DFT results

Calculations on AgAuCl2 in C2/m, #12 with r²SCAN+rVV10 yield an electric field gradient Vzz at Au of -36.6 ×10²¹ V/m², a ηQ(Au) of 0.06, an unsigned quadrupole coupling constant (QCC) of Au of 485 MHz and a highest-frequency Au NQR line of 242 MHz.

With r²SCAN, we obtain for palladium (Pd) in Fm-3m, #225 a spin-wave stiffness of 983 meV Å² and a magnetic exchange stiffness (Aex) of 11 pJ/m.